Task: estimate the r2SCAN result for GaMoO4F (P4/nmm).
Answer: atomic volume 13.1 Å^3/atom

Task: estimate the r2SCAN result for B3PAsSb (Cm).
Answer: atomic volume 14.3 Å^3/atom

Task: estimate the CHGNet 0.3.0 (machine-learned potential) result for ScVO3 (R-3).
Answer: atomic volume 11.4 Å^3/atom

Task: estimate the PET-OMat-S (machine-learned potential) result for InAl2P2As (Cm).
Answer: atomic volume 23.4 Å^3/atom

Q: What does PBEsol give for Ag2CdSiS2Se2 (Fmm2)?
A: The atomic volume is 23.2 Å^3/atom.

Task: estimate the vdW-DF2 result for AgZnCdGaTe4 (Pm).
Answer: atomic volume 35.9 Å^3/atom

Task: estimate the MACE-MPA-0 (machine-learned potential) result for La2Y2Sb3Bi (I4/mmm).
Answer: atomic volume 33.1 Å^3/atom

Q: What does r2SCAN give for BaHBr2 (Pm)?
A: The atomic volume is 30.5 Å^3/atom.